Task: estimate the HSE06 result for Ca3Ag2Zn2P4 (P-3m1).
Answer: polycrystalline shear modulus in the Voigt-Reuss-Hill approximation 40.30 GPa, VRH Young's modulus 100.9 GPa, C11 145.6 GPa, C12 58.47 GPa, C13 30.92 GPa and C33 98.46 GPa

Q: What does HSE06 give for FePt2Ni (P4/mmm) (+0.5% equibiaxial strain in (001))?
A: The softest optical mode frequency at q = 0 (negative if unstable) is 103.3 cm^-1.

Q: What does vdW-DF2 give for ZrTiGe (P-62m)?
A: The density of states N(E) averaged over approximately E_F ± 0.2 eV is 0.728 states/eV per atom.

Q: What does PET-OMAD-S (machine-learned potential) give for Y4CS3 (I4/mmm)?
A: The bulk modulus B is 94 GPa.

Q: What does LDA give for B2 rhodium aluminide (Pm-3m)?
A: The density of states N(E) averaged over approximately E_F ± 0.2 eV is 0.283 states/eV per atom and the Fermi-surface average of v_F is 5.542 10⁵ m/s.

Task: estimate the r²SCAN result for BAl2InN3P (Amm2).
Answer: average distance between In and its 3 nearest neighbours 2.147 angstrom

Task: estimate the HSE06+D3 result for AgNCO (Cmcm) (+2% equibiaxial strain in (100)) (remark: doubtful: it relaxed to a cell whose proportions differ from the given one's by over 8%; without LO-TO splitting).
Answer: highest-frequency Γ mode without LO–TO splitting 2288 cm^-1

Q: What does r²SCAN give for HfTiNbSn (P4mm)?
A: The formation enthalpy is -0.28 eV per atom.

Task: estimate the TPSS result for La3RuZn2 (P4/mmm).
Answer: density of states N(E) averaged over approximately E_F ± 0.2 eV 1.081 states/eV per atom

Q: What does PBEsol give for Rb2PdF6 (P-3m1)?
A: The formation enthalpy is -2.13 eV per atom.

Q: What does PET-OMAD-S (machine-learned potential) give for Mg2ZnN2 (I4/mmm) (+2% axial strain in the [100] direction)?
A: The volume is 12.0 Å3/atom.

Q: What does AM05 give for KNa4Cl5 (R-3m)?
A: The calculated E_g^dir is 4.998 eV.

Task: estimate the mTASK result for WFe3Si2 (P4/mmm).
Answer: calculated energy band gap 0.00 eV

Task: estimate the PET-OMAD-S (machine-learned potential) result for MgZnTe2 (I-42d) (-0.5% equibiaxial strain in (110)).
Answer: strain energy 0.295 meV atom⁻¹ and average in-plane stress (tensile positive) -0.326 GPa

Q: What does LDA give for K3Al2GaSb3H3 (Cm) (remark: doubtful: it includes the strain energy of another functional's geometry)?
A: The KAlSbH–KGaSbH mixing energy (R3m endmembers as reference) is 1.486 meV atom⁻¹.

Task: estimate the r²SCAN+D4 result for KNa3O2 (P-4m2).
Answer: directionally averaged hole effective mass (harmonic mean) 4.337 mₑ